Simulation summary

With r²SCAN+rVV10//PBE0-D3(BJ), we obtain for the gas-phase reaction SiCl3OCH(CH3)2 → CH3CHCH2 + SiCl3OH (remark: the same calculation in ωB97M-V missed its lab check on main-group barriers) an activation enthalpy at 298 K (one step) of 201.8 kJ/mol.